Calculated properties

Crystal & Case & Method & Remark & Bader charge of He [e] & Largest displacement of an atom of the glass [Å] & Strain energy of the glass [eV] \\
\hline
amorphous MgSiO3 & one He atom, at one cell's lowest site, centred 2.76 Å from the nearest atom of the undisturbed glass, closest contact He to O 2.77 Å, at rest & r2SCAN+rVV10 & a learned potential made the glass & -0.02 & 0.01 & 0.00 \\